An ordered monolayer of the phosphonic acid C6H6F9O3P (R-PO(OH)2 → RPO3H* + H*, R = 1H,1H,2H,2H-perfluorohexyl, H* on a surface anion) on bare (10-10)-oriented AlN surface (2.16 molecules per nm², 1 per cell) was studied in rev-vdW-DF2 (remark: this kind of calculation missed its lab check; such tilts were far too large; protons moved, so the layer isn't quite the equation's product), where its polar angle of the tail axis measured from the substrate normal equals 69 degrees.
An ordered monolayer of the alcohol C10H5F17O (R-OH → RO* + ½ H2, R = 1H,1H,2H,2H-perfluorodecyl) on bare Ta(110) (2.61 molecules per nm², 1 per cell) was studied in rev-vdW-DF2 (remark: this kind of calculation missed its lab check; such tilts were far too large), where its polar angle of the tail axis measured from the substrate normal equals 50 degrees.
An ordered monolayer of the alkyne C8H6 (R-C≡CH → RCC* + ½ H2, R = phenyl) on bare Al(111) (3.63 molecules per nm², 1 per cell) was studied in rev-vdW-DF2 (remark: this kind of calculation missed its lab check; such tilts were far too large), where its polar angle of the tail axis measured from the substrate normal equals 38 degrees.
Within rev-vdW-DF2, an ordered monolayer of the carboxylic acid C12H25NO2 (R-COOH → RCOO* + H*, R = 11-aminoundecyl, H* on a surface anion) on clean (-111) surface of monoclinic ZrO<sub>2</sub> (2.25 molecules per nm², 1 per cell) (remark: this kind of calculation missed its lab check; such tilts were far too large) is found to have a polar angle of the tail axis measured from the substrate normal of 68 degrees.